[r2SCAN meta-GGA] ZrHfO4 [Pc, No. 7], complex of the hydrogen interstitial and a zirconium-site vacancy (H(i)–V(Zr)), polar orthorhombic phase, Hf and Zr in alternate (001) planes, charge -3, C1 symmetry, local vibrational mode: the highest of 2, mainly a stretch of O-H: harmonic wavenumber = 3713 cm-1, harmonic wavenumber (D in place of the defect's H) = 2703 cm-1, harmonic wavenumber (¹⁸O in place of ¹⁶O at an O 0.97 Å from the defect's H) = 3700 cm-1
[r2SCAN+rVV10] hydrogen-passivated Si(100)-2×1 surface with a single H on every dimer atom, C atom (in C5H9O2; bonded to 2 C and O) of reacted acetylacetone (enol) (turned into C5H9O2 (with H from the slab, on Si)), surface concentration Γ = 0.85 nm⁻² (remark: other products may be lower): shortest bond length C-C = 1.34 Å, longest bond length C-C = 1.49 Å, bond length C-O = 1.36 Å, height above the adsorbate-free surface's top heavy atom = 3.2 Å
[optB88-vdW//r2SCAN+rVV10] amorphous HfO2 with 6.7 OH/nm², reaction O-[C3H7Cl2Si]* + Hf(NMe2)4 → O-Hf(NMe2)3* + [C3H7Cl2Si]NMe2* (Hf(NMe2)4 = tetrakis(dimethylamido)hafnium) at a full inhibitor layer of trichloro(propyl)silane (bound by Si(nPr)Cl3 + H* → SiC3H7Cl2* + HCl; 2.5 per nm²), less one molecule per cell,, surface cell area 1.19 nm² (remark: not checked against measurements; one patch of a glass that a learned potential made): reaction energy (from the separated reactants to the adsorbed products) = -1.27 eV
[HSE06 hybrid DFT] near-interfacial V_O in an amorphous Al2O3/InGaZn4O7 bilayer, both layers amorphous, z = 1.9 Å into a-Al2O3 (z = 0 at interface 1), bonding neighbors: 4 Al (remark: one site in one model; one charge is only metastable; not converged with the cell's size; a lower structure may be missing; this method missed its lab check): transition level above valence band of amorphous InGaZn4O7 (+2/0) = 4.01 eV, transition level below conduction band of amorphous InGaZn4O7 (+2/0) = -1.53 eV, transition level above valence band of amorphous Al2O3 (+2/0) = 3.97 eV, transition level below conduction band of amorphous Al2O3 (+2/0) = 1.47 eV
[LAK ΔSCF on r2SCAN geometries] amorphous In-Ga-Zn oxide (In:Ga:Zn = 1:1:4), O atom (neighbours Ga at 1.80 Å (which has 4 O), Zn at 1.97 Å (4 O), In at 2.30 Å (6 O); 2.45 Å from the defect) at interstitial H (charge -1; as H on metal; nearest metals In at 1.8 Å, Ga at 2.4 Å, Zn at 2.6 Å, Zn at 2.7 Å and Ga at 3.3 Å) (remark: not checked against measurements; a learned potential made the glass; usually not the lowest form at this charge; without the cell's charged background, about 0.2 eV higher per unit of positive charge): core-level O 1s binding-energy shift (relative to its element's mean in the defect-free film) = -0.30 eV
[r2SCAN meta-GGA] non-crystalline In–Ga–Zn oxide with [In]:[Ga]:[Zn] = 4:1:1, In atom (neighbours O at 2.07, 2.08, 2.15 and 2.18 Å; nearest metal In at 3.16 Å; 1.89 Å from the defect) with the most spin in its sphere at an O vacancy holding one H (charge 0; as H on metal; the missing O was bonded to 3 In and 1 Ga; nearest metals In at 1.8 Å, In at 1.9 Å, In at 2.5 Å, In at 3.3 Å and In at 3.4 Å) (remark: a learned potential made the glass; it may ionize in a larger cell; this form is never the stable one in HSE06): net s spin on the atom (in its PAW sphere) = 0.057 electrons, net p spin on the atom (in its PAW sphere) = 0.048 electrons, net d spin on the atom (in its PAW sphere) = 0.011 electrons
[r2SCAN meta-GGA] substitutional Si at the C site near the interface between SiO2 and the polar faces of 4H-SiC, z = 3.0 Å on the 4H-SiC side of interface 2 (C-face (000-1) 4H-SiC against SiO2), bonded to 4 Si atoms (remark: one site in one model; the same calculation in HSE06 missed its lab check): transition level above valence band of 4H-SiC (+1/0) = 0.12 eV
[r2SCAN meta-GGA] amorphous InGaZnO4, In atom (bonded to 5 O; to 4 O without the defect; 3.68 Å from the defect) at interstitial H (charge -1; as a hydroxyl; nearest metals Ga at 2.4 Å, In at 2.6 Å, Ga at 2.7 Å, Zn at 2.8 Å and In at 3.3 Å) (remark: not checked against measurements; a learned potential made the glass; it may ionize in a larger cell; metals trap two of the electrons, and in HSE06 such forms are almost never as stable as charge +1; without the cell's charged background, about 0.2 eV higher per unit of positive charge; with the core hole its sign may differ): initial-state In 1s binding-energy shift (relative to its element's mean in the defect-free film) = -0.09 eV, initial-state In 1s binding-energy shift (relative to the same atom without the defect) = 0.05 eV
[HSE06 ΔSCF on r2SCAN geometries] amorphous In-Zn-O with In:Zn = 1:2, Zn atom (with a share of the trapped electrons; neighbours O at 1.93, 1.98 and 2.01 Å; nearest metal In at 2.77 Å; 2.1 Å from the defect) at an O vacancy (charge 0; the missing O was bonded to 3 In and 1 Zn; nearest metals In at 1.2 Å, Zn at 2.1 Å, In at 2.3 Å, In at 3.1 Å and In at 3.2 Å) (remark: not checked against measurements; a learned potential made the glass; the structure isn't a minimum in HSE06): core-level Zn 2p binding-energy shift (relative to its element's mean in the defect-free film) = -0.18 eV
[r2SCAN meta-GGA] zinc-blende AlAs [F-43m, No. 216], ruthenium interstitial (Ru(i)): Bader charge of the Ru atom (defect charge +2) = -0.37 e, Bader charge of the Ru atom (defect charge +1) = -0.54 e, Bader charge of the Ru atom (defect charge 0) = -0.71 e
[optB88-vdW//r2SCAN+rVV10] bare TiN(100), reaction Mo(PhEt)2 → Mo(PhEt)* + PhEt* (Mo(PhEt)2 = bis(ethylbenzene)molybdenum) at a full inhibitor layer of 3-hexyne (bound by hexyne → C6H9* + ½ H2; 2.8 per nm²), less one molecule per cell,, 1.78 nm² cell (remark: not checked against measurements; a structure isn't fully relaxed; other bonds change too; the inhibitors move aside, over an unknown barrier): reaction energy (from the separated reactants to the adsorbed products) = -1.10 eV
[r2SCAN+rVV10] pristine NiSi(010) in the Pnma setting with b as the smallest lattice parameter, surface Si atom (bonded to 4 Ni and Si, and to S of the adsorbate; level with the adsorbate-free surface's top heavy atom; one of 2 alike) beside adsorbed atomic S, surface concentration Γ = 0.89 nm⁻² (remark: the thin slab distorts; the surface is metastable, as it has a lower form; a bond of the surface opens): shortest bond length Si-Ni = 2.27 Å, longest bond length Si-Ni = 2.39 Å, bond length Si-Si = 2.55 Å, bond length Si-S (to the adsorbate) = 2.24 Å
[r2SCAN meta-GGA] TiSi2 [Fddd, No. 70], silicon-site palladium (PdSi) (remark: not checked against measurements): solution energy (against bulk Pd and bulk Si) = 1.15 eV
[CCSD(T) with measured sublimation enthalpies and rev-vdW-DF2's formation energy of the solid] reaction Mo(N(CH3)2)4(g) + Si2H6(g) → MoSi2(s) + 4 CH3NCH2(g) + 5 H2(g): reaction enthalpy at 298 K = -0.19 eV
[r2SCAN-D4//ωB97X-D3(BJ)] gas-phase ion-pair formation e⁻ + AlH2(nBu) → AlH2⁻ + nBu⁺ (rearranged) + e⁻ (remark: not checked against measurements): thermochemical threshold energy at 0 K = 9.21 eV
[optB88-vdW//rev-vdW-DF2] the reaction SiCl4* → SiCl3* + Cl* on Co/Si-terminated CoSi(100) (remark: the same calculation in rev-vdW-DF2 missed its lab check): activation barrier from the adsorbed reactant = 0.57 eV, energy of the transition state relative to the gas-phase reactant = -0.15 eV
[scalar-relativistic r2SCAN] selenium–rhenium neutral-atom pair in isolation, lowest state found, referenced to the free atoms (remark: not checked against measurements; lacks spin-orbit coupling, which matters here): interaction energy (1.6 Å apart) = 9.158 eV, interaction energy (1.8 Å apart) = 0.696 eV, interaction energy (2 Å apart) = -2.784 eV, interaction energy (2.2 Å apart) = -3.806 eV
[HSE06 on r2SCAN+rVV10 geometries] substitutional magnesium at the Hf site in the 180° polarization domain wall lying on (010) in Pca2_1 Hf0.5Zr0.5O2, Pbca-like wall with tetragonal mode reversed and polar layers in registry, layered cation order along c, q = -2, defect at (0, 0, 0) in the nonpolar parent cell, one defect per 53 Å² of wall (remark: not checked against measurements; uncorrected for its images' field, which can attract the wall): binding energy to the wall (positive if they attract) = 0.041 eV, size of its energy difference between the two domains = 0.001 eV
[r2SCAN meta-GGA] non-crystalline In–Ga–Zn oxide with [In]:[Ga]:[Zn] = 3:1:1, Ga atom (with a share of the trapped electrons; neighbours O at 1.87, 1.87 and 1.92 Å; nearest metal Zn at 2.33 Å; 3.32 Å from the defect) at interstitial H (charge -1; as a hydroxyl; nearest metals In at 2.6 Å, In at 2.6 Å, In at 3.2 Å, Ga at 3.3 Å and Zn at 3.7 Å) (remark: not checked against measurements; a learned potential made the glass; metals trap two of the electrons, and in HSE06 such forms are almost never as stable as charge +1; without the cell's charged background, about 0.2 eV higher per unit of positive charge; with the core hole its sign may differ): initial-state Ga 1s binding-energy shift (relative to its element's mean in the defect-free film) = -0.34 eV, initial-state Ga 1s binding-energy shift (relative to the same atom without the defect) = -0.38 eV
[HSE06 on r2SCAN geometries] non-crystalline In–Ga–Zn oxide with [In]:[Ga]:[Zn] = 4:2:3, O atom (bonded to 1 In and 2 Zn; to 2 In and 2 Zn without the defect; 2.51 Å from the defect) at an O vacancy holding one H (charge -1; as H on metal; the missing O was bonded to 1 In, 1 Ga and 1 Zn; nearest metals Zn at 1.8 Å, In at 1.8 Å, In at 2.8 Å, In at 2.9 Å and Ga at 3.1 Å) (remark: such values missed their lab check; a learned potential made the glass; metals trap two of the electrons, and in HSE06 such forms are almost never as stable as charge +1): quadrupole coupling C_Q of ¹⁷O = -3.49 MHz
[transition-state theory on rev-vdW-DF2//r2SCAN+rVV10] amorphous SiO2 with 4.1 OH/nm², trimethylindium adsorbed on a full inhibitor layer of (dimethylamino)trimethylsilane (bound by SiMe3(NMe2) + H* → SiC3H9* + C2H7N; 2.8 per nm²), less one molecule per cell,, A = 1.45 nm², P = 10 Pa (remark: not checked against measurements; one patch of a glass that a learned potential made; the slab has a lower form; with estimated vibrations): log10 of the equilibrium fractional coverage by the intact molecule, ignoring reactions (250 °C) = -10.0
[scalar-relativistic r2SCAN] nitrogen–thallium neutral-atom pair in isolation, lowest electronic state identified: highest occupied orbital energy (1.8 Å apart) = -5.37 eV, highest occupied orbital energy (2 Å apart) = -4.87 eV
[HSE06 on r2SCAN+rVV10 geometries] antipolar orthorhombic Pbca Hf0.5Zr0.5O2 with an aluminum cation fraction of 6.25% and a compensating oxygen-vacancy concentration of 1.56% of O sites, in-plane lattice fixed to the polar phase's (111) plane at +2% biaxial strain, most stable orientation of this phase, one Hf15Zr15Al2O63 special quasirandom structure (remark: not checked against measurements): energy relative to the polar Pca21 film = 17.5 meV per formula unit
[PBEsol on rescaled r2SCAN geometries] ScAl3 [Pm-3m, No. 221], unsupported Ø 0.78 nm nanowire with [111] axial orientation, made, 20 atoms/cell, cell formula Al15Sc5 (remark: not checked against measurements; run without spin, though it may be magnetic): excess energy over the bulk crystal (0 K) = 0.957 eV/atom, excess energy per nominal surface area (0 K) = 1.77 J/m²